First-principles data

We ran r²SCAN+rVV10 on NiCu (Cmmm) and found that its mean Fermi velocity is 3.374 10⁵ m/s.
When RuPd (P4/mmm) (on the lattice of MnPd) is calculated with PBE, the mean distance to the nearest neighbour is 2.717 Å and the mean distance from the Ru site to its 12 nearest neighbours is 2.760 Å.